Calculated properties

| formula | space group | system | theory | nearest-neighbour distance d_NN of F (neighbour: Pb), charge +1 [angstrom] | off-center displacement of F (charge state +1) [angstrom] |
|---|---|---|---|---|---|
| rock-salt lead(II) selenide | Fm-3m | fluorine replacing selenium | DD-RSH-CAM | 2.48 | 0.84 |